With PBEsol, we obtain for CdSr2MnO5 (Immm) (remark: not the ground state) a largest on-site spin moment of 2.585 μB. With HSE06, we obtain for GdSH (P4/nmm) (P = 2 GPa) a largest on-site spin moment of 6.863 μB. Calculations on Mn2CoInN (P4/mmm) with HSE06 yield a largest on-site spin moment of 3.394 μB. Calculations on CdNi2Br6 (P-31m) with SCAN yield a largest on-site spin moment of 1.554 μB. With HSE06, we obtain for RbGdTe2 (R-3m) (fixed RbCeTe2 cell) a largest on-site spin moment of 6.885 μB. Calculations on BaFeSbO6 (P312) (collinear AFM, moments changing sign from one (0001) plane to the next) with r2SCAN yield a largest on-site spin moment of 2.546 μB and an E − E_FM (reference started ferromagnetic) of -0.91 meV per Fe atom. Calculations on MnPb3O8 (R-3m) with r2SCAN+rVV10 yield a largest on-site spin moment of 2.977 μB and a median optical excitation energy of 4.221 eV. Calculations on C4H12Br4CuN2 (C2/c) (P = 9 GPa) with r2SCAN+D4 yield a largest on-site spin moment of 0.473 μB. With vdW-DF2, we obtain for CuS2O7 (P-1) (on the lattice of CdS2O7) a largest on-site spin moment of 0.657 μB. Calculations on Mg2Y2MnS6 (C2/m) (fixed Mg2Sc2MnS6 cell) with PBEsol yield a largest on-site spin moment of 4.192 μB. With WC, we obtain for RbFeF6 (R-3m) (up-up-down spin configuration) a largest on-site spin moment of 2.348 μB and a ΔE vs. the FM-start solution of -1.645 meV per Fe atom. Calculations on U3O8 (P-31m) (+5.4% shear strain between [1-100] and [11-20]) with HSE06 yield a largest on-site spin moment of 0.868 μB.